Simulation summary

Formula  System  Functional  Remark  Result
an isolated pair of neutral Fe and Ta atoms  lowest electronic state found, classical scattering by the repulsive part of the potential, by centre-of-mass energy  scalar-relativistic r2SCAN  not checked against measurements  momentum-transfer cross section (at 100 eV) 3.78 Å²; momentum-transfer cross section (at 300 eV) 2.55 Å²; momentum-transfer cross section (at 1000 eV) 1.52 Å²; momentum-transfer cross section (at 3000 eV) 0.845 Å²
isolated neutral Y–Y atom pair  lowest electronic state found, classical scattering by the repulsive part of the potential, by centre-of-mass energy  scalar-relativistic MP2  not checked against measurements  momentum-transfer cross section (at 100 eV) 5.04 Å²; momentum-transfer cross section (at 300 eV) 3.13 Å²; momentum-transfer cross section (at 1000 eV) 1.64 Å²